Compound  Theory  Remark  ΔE of reaction with adsorbates at infinite separation [eV]
elementary step CH3CCHC(CH3)O* + * → CH3CCHC(CH2)O* + H* on Mo(110)  optB88-vdW//rev-vdW-DF2  not checked against measurements  -0.47